DFT results

formula  symmetry  case  functional  result
In2 N4 Si1 Zn1  I-42m, tetragonal  -  SOGGA  min. optical phonon freq. at Γ (imag. as negative) 139.9 1/cm
strontium zirconate (SrZrO3)  R3c, rhombohedral  -  HSE06  calculated minimum vertical band gap 5.492 eV
indium monofluoride (InF)  I4/mmm, tetragonal  -  B1WC  calculated VBM–CBM gap 1.70 eV
Al1 C2 Hf1  P4/mmm, tetragonal  -2.4% uniaxial strain along [001]  PET-MAD-S 1.6 (machine-learned potential)  min. optical phonon freq. at Γ (imag. as negative) 230.9 1/cm